Calculated properties

Compound, Symmetry, System, Method, Remark, Result
Ag6InZn, No. 123, "neutral V_Zn defect, simulation box of 32 atoms", PBE, -, average DOS within approximately ±0.4 eV of the Fermi level 0.311 states/eV per atom
Ag2HfSc, No. 123, -, rev-vdW-DF2, -, average DOS within approximately ±0.4 eV of the Fermi level 1.101 states/eV per atom
HfWN2, P-6, -, PBE, -, average DOS within approximately ±0.4 eV of the Fermi level 0.160 states/eV per atom
Ge2SiSn3, No. 156, "Bi_Sn defect (next to 3 Ge and 1 Sn), on 1 of 12 sublattice sites", PBE, -, average DOS within approximately ±0.4 eV of the Fermi level 0.144 states/eV per atom
3R-NbS2, R3m, "Cl substituting for S (site 1 of 2), 12.5% Cl", rev-vdW-DF2, -, average DOS within approximately ±0.4 eV of the Fermi level 0.522 states/eV per atom
CrN5Ti3Zr, No. 8, -, PBEsol, "doubtful: the k-mesh, or the interpolation on it, may be too coarse", average DOS within approximately ±0.4 eV of the Fermi level 0.461 states/eV per atom
Sn2GeTeSe5, -, sheet, LDA, -, average DOS within approximately ±0.4 eV of the Fermi level 0.229 states/eV per atom; mixing energy relative to isostructural Sn2GeSe6 and Sn2GeTe6 sheets 11.77 meV/atom
HfO5W, No. 6, -, PBEsol, "doubtful: the average over energy may be far from the value at the Fermi level itself, and can even change the other way", average DOS within approximately ±0.4 eV of the Fermi level 0.024 states/eV per atom